DFT results

## CaCu5-type LaCu$_{5}$, hafnium incorporated on the lanthanum sublattice (Hf$_{La}$), x_Hf = 25%
r2SCAN meta-GGA results
density of states within about 0.4 eV of the Fermi energy: 0.567 states/eV per atom